rSCAN run on tetragonal ordered W0.8Mo0.2 (I4/m, no. 87) finished: density of states N(E) averaged over approximately E_F ± 0.2 eV = 0.434 states/eV per atom
HSE06 run on Ge7Si5 (Cm) finished: calculated E_g^dir = 1.005 eV